With HISS, we obtain for CaTe (space group No. 221) (pressure: 1.5 GPa) a calculated smallest direct gap of 0.566 eV.

With r2SCAN, we obtain for MgCoGe (space group No. 129) (-0.75% biaxial strain parallel to (001)) a V/N of 15.0 Å³ per atom.